DFT results

BEEF-vdW gives SnSi3CGe3 (Amm2) an average DOS within approximately ±0.2 eV of the Fermi level of 0.238 states/eV per atom. DFT-PBEsol predicts that Zr3N2S (P6_3/mmc) has an average DOS within approximately ±0.4 eV of the Fermi level of 0.301 states/eV per atom.